When In2Ge2O6F (Fd-3m, #227) is calculated with r²SCAN+rVV10, the density is 6.75 g/cm³, the energy relative to competing phases is 233 meV/atom, the cohesive energy of the solid is 4.61 eV per atom and the density of states at the Fermi level is 0.12 per eV per atom.

When LuHf3Be4Ge3Si (P-6m2) is calculated with PBEsol, the electrical resistivity due to phonon scattering at 300 K along the least resistive direction is 14.36 micro-ohm cm, the resistivity anisotropy ρ_max/ρ_min is 1.32, the phonon-limited electrical resistivity at 77 K from the Ziman formula is 2.07 micro-ohm cm, the temperature coefficient of resistivity (TCR) due to electron-phonon scattering at 300 K is 0.394 % per K, the Drude scattering time τ at 300 K is 21.6 fs and the Drude plasma frequency ω_p from PBEsol is 3.81 eV.